Computed values

polar orthorhombic (Pca21) ZrO2 with Y on 18.8% of the cation sites and compensating vacancies on 4.69% of the O sites, no applied stress, one SQS realization with cell contents Zr26Y6O61; r2SCAN+rVV10 (remark: the polar phase is strongly distorted; a more distorted form of the stress-free polar phase is lower); a-axis lattice parameter: 5.240 Å; unit-cell parameter b: 5.129 Å; c lattice parameter: 5.163 Å
the aqueous reaction H2O + GeH2(OH)(SiH3) → GeH2(OH)2 + SiH4, undissociated molecules at 1 mol/L in pure water, no explicit solvent; ωB97M-V/SMD//B3LYP-D4 (remark: checked against only a few measurements); ΔG_rxn at 25 °C: -36.8 kJ mol⁻¹; electronic reaction energy: -22.5 kJ mol⁻¹
non-crystalline In-Zn oxide of metal composition In:Zn = 1:1, H atom (neighbours Zn at 1.76 Å (which has 4 O), Zn at 1.85 Å (4 O); nearest O at 2.41 and 2.43 Å) with the most spin in its sphere at interstitial H (charge 0; as H on metal; nearest metals Zn at 1.8 Å, Zn at 1.8 Å, In at 3.6 Å, In at 3.6 Å and Zn at 3.6 Å); LAK on r2SCAN geometries (remark: a learned potential made the glass; this form is never the stable one in HSE06); ¹H isotropic hyperfine parameter a: 798 MHz; principal value of A(¹H) with the smallest magnitude: 797 MHz; principal value of A(¹H) with the second-largest magnitude: 798 MHz; largest-magnitude principal value of the ¹H hyperfine tensor: 799 MHz
second transition state in the aqueous cleavage of the Si-Si bond of Si(OH)3-SiH3 (a cluster model of silicon) by HF, 2 further explicit waters, etchant at 1 mol/L, associative path; at this point: Si-Si breaks and 2 H transfers; B3LYP-D4/C-PCM; Si–Si distance to the leaving group: 3.402 Å; magnitude of the unstable-mode frequency: 101 cm-1
La in place of Zr at the 180° domain wall on (010) in polar orthorhombic (Pca21) ZrO2, with the tetragonal pattern kept and the polar layers in register, charge -1, defect at (0, 0, 0) of the non-polar parent's cell, one defect per 54 Å² of wall, wall moving with oxygen staying in its cation tetrahedron; HSE06 on r2SCAN+rVV10 geometries (remark: not checked against measurements); pristine-wall migration barrier for the same area of wall: 0.041 eV
N-incorporated SiO2 on the polar surfaces of 4H-SiC, O atom (bonded to 1 H at 1.03 Å and 1 Si at 1.58 Å with an angle of 126°; bonded to the added H; 1.5 Å into the amorphous SiO2 from the interface at the C face (000-1) of 4H-SiC) at interstitial H (charge -1; 0.7 Å into the amorphous SiO2 from the interface at the C face (000-1) of 4H-SiC) in a stack; r2SCAN ΔSCF on HSE06 geometries (remark: atoms' shifts narrowly missed their lab check; one small model of the interface; the H stays a proton, with its electrons on the stack's own atoms); O 1s core-level shift with respect to the mean binding energy in the interior of a-SiO2 without the defect: -2.01 eV
aluminum nitride, Be replacing Al complexed with an Al vacancy defect, spin state with total moment 2 μB for defect charge +2 and 1 μB for defect charge +1; HSE06 (remark: the same atoms are lower as another defect; such energies were too low in their lab check); E_em^vert (e⁻ capture, initial q = +2): 4.06 eV; vertical photoionization energy for electron emission from charge state +1: 5.52 eV; vertical emission energy for radiative hole capture at charge state +1: 0.08 eV; optical ionization energy (vertical) for hole detrapping from charge +2: 1.53 eV
molybdenum disilicide, step along [1-11] on the (110) surface, C11b structure, unreconstructed, one layer high, from the vicinal (3 2 -1) surface with terraces 9.8 Å wide, second lowest-energy edge termination in PBEsol at midway chemical potentials, whose least coordinated atom is Si with 5 neighbours, with 1 more Si atom per period than the crystal and its terraces would have; PBEsol (remark: the same calculation in r2SCAN+rVV10 missed its lab check); step formation energy per period at chemical potentials midway between the elemental limits: 778 meV; formation energy per unit length of step edge (chemical potentials centered between the pure-element bounds): 172.4 meV/Å; molybdenum-rich step-edge formation energy per repeat (μ_Mo at its pure-element value): 1231 meV; silicon-rich step-edge formation energy per repeat (μ_Si at its pure-element value): 326 meV
*Rh(CH2CHCH2) → *Rh(CH2CHCH) + *H over Rh(111); RPBE//rev-vdW-DF2; reaction barrier measured from the adsorbed reactant: 1.08 eV
monoclinic HfO2, space group P21/c, with Sc on 12.5% and Ta on 12.5% of cation sites, no applied stress, one SQS realization with cell contents Hf24Sc4Ta4O64; r2SCAN+rVV10; effective coordination number of O: 3.4; average bond distance of O to its bonded neighbors: 2.113 Å
bare TiN(100) versus amorphous SiO2 with 4.1 OH per nm², initial uptake of RuO4 after the inhibitor pyrrole (100 Pa; a layer with a one-molecule gap in each cell wherever it stays), precursor at 10 Pa; transition-state theory on rev-vdW-DF2//r2SCAN+rVV10 (no better than guessing on published processes) (remark: this method missed its lab check on sticking probabilities; first steps on ideal surfaces, not a film's selectivity; one patch of a glass that a learned potential made; the limits are for a further step that takes 1 s or no time; the slab has a lower form; this approach missed its lab check on selectivity; uptake on SiO2 is rough; uptake on TiN(100) may be too high); lower-bound estimate of the decadic logarithm of the uptake-rate ratio of TiN(100) to SiO2 at 150 °C: 12.2; lower-bound estimate of the decadic logarithm of the uptake-rate ratio of TiN(100) to SiO2 at 250 °C: 10.7; lower-bound estimate of the decadic logarithm of the uptake-rate ratio of TiN(100) to SiO2 at 350 °C: 9.6; upper bound on log10(r_TiN(100)/r_SiO2) at 150 °C: 24.7; upper bound on log10(r_TiN(100)/r_SiO2) at 250 °C: 23.1; upper bound on log10(r_TiN(100)/r_SiO2) at 350 °C: 21.9
amorphous TiO2 surface with an OH density of 4.1 nm⁻², reaction MoCl5 → MoCl4* + Cl* at a full inhibitor layer of aniline (bound by aniline + OH* → C6H6N* + H2O; 2.7 per nm²), less one molecule per cell,, 10 Pa gas pressure, 1.46 nm² cell; transition-state theory on rev-vdW-DF2//r2SCAN+rVV10 (remark: not checked against measurements; one patch of a glass that a learned potential made; with estimated vibrations); log10 of the rate constant from the adsorbed state in s⁻¹ at 400 °C: 4.8
splitting of the germanium–hydrogen bond of Ge(SiH3)(OH)2–H (a cluster mimicking SiGe) by solvent water, 3 additional explicit water molecules, pure water, associative mechanism; PBE0-D3(BJ)/SMD//B3LYP-D4 (remark: this method missed its lab check); ΔG(separated reactants → reactant complex) at 25 °C: 6.8 kJ mol⁻¹; G_rel of the intermediate (adduct, 25 °C, separated reactants as reference): 91.0 kJ mol⁻¹; Gibbs energy change from the separated reactants to transition state 2 (Ge–H bond scission accompanied by hydrogen transfer) at 25 °C: 127.4 kJ mol⁻¹; G_rel of the product complex (25 °C, reference: infinitely separated reactants): -4.7 kJ mol⁻¹
amorphous ZrO2 capacitor with TiN(001) electrodes, mean line of the regular Ti atoms inside the electrode in a stack; r2SCAN ΔSCF (remark: one small model of the interface; the stack has a lower, rebuilt form); Ti 2p3/2 XPS peak position in binding energy (E_F = 0, calibrated to one measured peak): 455.13 eV
HfO2 (space group Pca21), Ni migration by the interstitial mechanism, path: the lowest for long-range travel along one line, charge 0; r2SCAN (remark: not checked against measurements); migration barrier at a hydrostatic volumetric strain of -1.5%: 1.022 eV; migration barrier at a hydrostatic volumetric strain of +1.5%: 0.849 eV; migration energy at +2% biaxial strain in the (001) plane: 0.674 eV; migration energy at -1% strain under uniaxial stress along [100]: 1.016 eV; migration energy at +1% strain under uniaxial stress along [100]: 0.863 eV
Al2O3/As-terminated GaAs(001), O atom (bonded to 2 Al at 1.66 to 1.67 Å with an angle of 167°; 4.7 Å into the amorphous Al2O3 from the interface) in a stack; HSE06 (remark: one small model of the interface); q_IAO(O) in the ground state: -0.93 e
N on O's site in amorphous In-Ga oxide (In:Ga = 1:2), charge 0, with N bonded to Ga at 1.95 Å, Ga at 1.99 Å, Ga at 2.05 Å, Ga at 2.11 Å; r2SCAN (remark: a learned potential made the glass); net atomic charge of that N from Bader analysis: -1.26 e
Si–N bond scission by aqueous HF/CH3COOH in the SiN_x model cluster Si(NH2)2F-NHSiH3, extra explicit H2O: 3, etchant: 1 mol/L, preassociated, mechanism: associative; PBE0-D3(BJ)/SMD//B3LYP-D4 (remark: this method missed its lab check); ΔG(separated reactants → reactant complex) at 25 °C: 0.8 kJ mol⁻¹; ΔG for forming the first intermediate, an adduct, from the separate reactants at 25 °C: -50.5 kJ mol⁻¹; relative Gibbs energy of the adduct INT2 (25 °C, separated reactants as zero): -57.1 kJ mol⁻¹; ΔG(isolated reactants → TS3) at 25 °C with the Si-O bond forming in TS3: -31.2 kJ mol⁻¹; relative Gibbs energy of intermediate 3 (adduct, 25 °C, separated reactants = 0): -72.1 kJ mol⁻¹; Gibbs free energy change from the separated reactants to the fourth intermediate (an adduct) at 25 °C: -77.7 kJ mol⁻¹
cyclopentadienyl (Cp) adlayer on Al/Sc-terminated Al3Sc(111), cell cross-section 1.16 nm^2; optB88-vdW//rev-vdW-DF2 (remark: not checked against measurements; at best metastable in rev-vdW-DF2; a forced packing, past saturation); integral formation energy per adsorbate at 4.3 nm⁻², CH4(g)/H2(g) references: 5.35 eV
bare Cu(111) surface, surface Cu atom (bonded to 9 Cu, and to In of the adsorbate; level with the adsorbate-free surface's top heavy atom; one of 3 alike) beside reacted InMe3 (split into CH3In (on Cu) and 2 × CH3 (on Cu)), adsorbate coverage of 1.14 per nm²; r2SCAN+rVV10 (remark: other products may be lower); shortest Cu–Cu bond: 2.45 Å; longest Cu–Cu bond length: 2.58 Å; Cu–In(ads) bond length: 2.54 Å
solid Ti(C5H12N3)2(C5H5)Cl (C5H12N3 has SMILES CN(C)C(=[N-])N(C)C), molecular crystal, space group P21/c, 4 formula units per primitive cell; r2SCAN-D4//rev-vdW-DF2 (remark: the same calculation in rev-vdW-DF2 missed its lab check on differences between like compounds); static-lattice sublimation energy: 150.1 kJ mol⁻¹; approximate solid-to-gas enthalpy change at 298 K (static energy change − 2RT): 145.1 kJ mol⁻¹; static sublimation energy (D4 dispersion term only): 87.6 kJ mol⁻¹
germanium (space group Fd-3m), interstitial Pd at the extrinsic stacking fault on (111), defect charge of 0; HSE06 on r2SCAN geometries (VASP) (remark: not checked against measurements); minimum segregation energy over sites in or beside the fault (negative for attraction): -0.087 eV
amorphous In-Ga-Zn oxide (In:Ga:Zn = 10:1:1), O atom (bonded to 4 In at 2.15 to 2.29 Å), defect-free, quenched sample 1; LAK on r2SCAN geometries (remark: such values missed their lab check; a learned potential made the glass); C_Q (e²qQ/h) of ¹⁷O: 1.14 MHz
gas-phase dissociation ZnEt2(NHMe2)⁺ → ZnEt2⁺ + HNMe2; ωB97M-V//ωB97X-D3(BJ) (remark: not checked against measurements); energy change on dissociation at 0 K: 1.58 eV